{"formula": "unsupported (111) nanosheet comprising 6 cationic layers of m-ZrO2 (P21/c)", "case": "bare, doped with 1 La for Zr and 1 interstitial H per 49 Å² cell, dopants in the middle layers", "xc": "PBEsol on r2SCAN+rVV10 geometries", "remark": "not checked against measurements", "energy of solution of hexagonal La2O3 with uptake of H2O and formation of monoclinic ZrO2 [eV per La]": 0.639, "doping-induced change in vacuum-level offset (absolute value) [eV]": 0.03}
{"formula": "a free-standing (-111) film of 6 cation layers cut from monoclinic (P21/c) Hf0.5Zr0.5O2", "case": "Hf and Zr in alternate planes, with 2 H2O taken up on each face, doped with 2 La for Hf and 1 O vacancy per 44 Å² cell, dopants in the second cation layer at the face with the higher vacuum level before doping", "xc": "PBEsol on r2SCAN+rVV10 geometries", "remark": "not checked against measurements", "solution energy E_sol of La from hexagonal La2O3, with release of monoclinic HfO2 [eV per La]": 0.666}
{"formula": "substrate-free ultrathin film of anatase-type TiO2 (parent space group I41/amd, (101) orientation, 6 cation layers)", "case": "2x1 cell, bare film, La-doped at 1 Ti sites with 1 interstitial H, cell area 39 Å², dopants in the 2nd cation layer", "xc": "LDA on r2SCAN+rVV10 geometries", "remark": "not checked against measurements", "solution energy (taking up hexagonal La2O3 and H2O and giving off rutile TiO2) [eV per La]": 1.124, "Δ(E_vac,near − E_vac,far) on doping (faces near to and far from the dopants) [eV]": -0.15}
{"formula": "isolated slab with 6 metal-atom layers built from bulk P42/nmc HfO2 in the (101) orientation", "case": "indexed on a 3.6 × 3.6 × 5.2 Å cell, with 2 H2O taken up on each face, doped with 1 La for Hf and 1 interstitial H per 45 Å² cell, dopants in the second cation layer at the face with the lower vacuum level before doping", "xc": "LDA on r2SCAN+rVV10 geometries", "remark": "not checked against measurements; the doped film is only metastable", "energy of solution of hexagonal La2O3 with uptake of H2O and formation of monoclinic HfO2 [eV per La]": 0.295}